At the PBEsol level, ZrSnPtSeS₅ (space group #8) (remark: doubtful: it includes the strain energy of another functional's geometry) shows a mixing energy relative to ZrSnPtS₆ and ZrSnPtSe₆ in the Cm structure of 0.630 meV per atom.